First-principles data

Q: What does HSE06 give for Nb replacing Ta in NiV3Ta2 (R-3m) (1/8 substitution) (remark: doubtful: it includes the strain energy of another functional's geometry)?
A: The ΔE_sub is 0.19 eV.

Task: estimate the rVV10 result for Pb replacing Si (4-fold site) in GaAu4La2Si3 (P-4m2) (1/12 substitution) (remark: doubtful: it includes the strain energy of another functional's geometry).
Answer: ΔE_sub 0.41 eV

Task: estimate the HISS+SOC result for the Al2Ga3InN6 (100) surface (C2) (14.4 Å thick).
Answer: calculated minimum direct band gap 3.620 eV

Q: What does HSE06 give for the (100) surface of KIO2F2 (Pca21) (12.4 Å film)?
A: The ionization energy is 7.09 eV.

Task: estimate the SG4 result for the Al6Cu3Rh (11-20) surface (P3m1) (8.3 Å thick) (remark: doubtful: it includes the strain energy of another functional's geometry).
Answer: surface formation energy 1.52 J/m^2

Task: estimate the HSE06 result for neutral Ta on the La site in Ta3LaO9 (Pnma) (supercell of 52 atoms) (remark: doubtful: the k-mesh, or the interpolation on it, may be too coarse).
Answer: net μ_spin per cell 2 Bohr magnetons and maximum atom-resolved spin moment 0.747 Bohr magnetons

Task: estimate the HISS+SOC result for the KHBr2 (100) surface (I4/mcm) (14.5 Å thick).
Answer: E_vac − E_CBM 1.76 eV

Task: estimate the mBJ result for As replacing Mo in BaMoO4 (barium molybdate) (C2/c) (1/4 substitution).
Answer: net μ_spin per cell 1 Bohr magnetons and maximum atom-resolved spin moment 0.261 Bohr magnetons

Q: What does r2SCAN give for the InAuMgCa (010) surface (Cmc2_1) (15.6 Å thick)?
A: The work function φ is 2.79 eV.

Task: estimate the LDA result for Sn3Se2S4 (Cm) (remark: doubtful: it includes the strain energy of another functional's geometry).
Answer: ΔE_mix vs. R-3m SnS2 and R-3m SnSe2 6.850 meV per atom

Task: estimate the PBEsol result for Ga2Al2InP3As2 (Cm).
Answer: calculated band gap 1.34 eV

Q: What does MGGAC give for a (001) film of NiSi (nickel monosilicide) (approximately 8 Å thick, with Pt on the outermost Ni sites)?
A: The DOS within ~0.2 eV of E_F is 0.351 states/eV per atom.

Task: estimate the r2SCAN+D3(BJ) result for Sr replacing In in InSiTe3 (P-31m) (25% Sr-doped).
Answer: a 7.127 Å, c 7.300 Å, average nearest-neighbor distance at the 6-coordinate dopant site 3.271 Å and relative change in volume per atom 2.475 %

Q: What does r2SCAN give for Se replacing As (site 2 of 6) in Ga5In3P2As6 (Cm) (1/18 substitution)?
A: The a is 7.109 Å, the lattice parameter b is 4.101 Å, the c is 26.89 Å, the average nearest-neighbor distance at the 4-coordinate dopant site is 2.588 Å and the relative change in volume per atom is 0.892 %.

Task: estimate the PBEsol+DMFT result for the InCo2Ta (110) surface (Fm-3m) (6.4 Å thick).
Answer: largest long-lived d-shell local moment in the paramagnetic state 0.368 Bohr magnetons, max. instantaneous d moment 1.504 Bohr magnetons and m*/m_band 1.530

Task: estimate the PBEsol result for the RbCsBr2F2 (110) surface (I4mm) (11.8 Å thick).
Answer: calculated band gap 2.54 eV